Simulation summary

With r²SCAN, we obtain for dissolved Re in Mo2C (Pbcn) (rich limits set by the pure elements or spontaneous vacancies, ignoring other compounds) (remark: this method missed its lab check) an equilibrium activation energy for diffusion by the Mo vacancy mechanism, relative to its most stable site (Mo-rich limit) of 5.06 eV and an equilibrium activation energy Q for diffusion via Mo vacancies in the C-rich limit, measured from its lowest-energy site of 4.80 eV.
Calculations on Cr impurity in Mo<sub>3</sub>Si (Pm-3n, No. 223) (element-rich limits at μ<sub>i</sub> = μ<sub>i</sub>(pure element) or where a vacancy formation energy reaches zero, other compounds neglected) with optB86b-vdW on r²SCAN geometries (remark: the same calculation in r2SCAN missed its lab check) yield an equilibrium activation energy for diffusion by the Mo vacancy mechanism, relative to its most stable site (Mo-rich limit) of 4.70 eV and an equilibrium activation energy Q for diffusion via Mo vacancies in the Si-rich limit, measured from its lowest-energy site of 4.29 eV.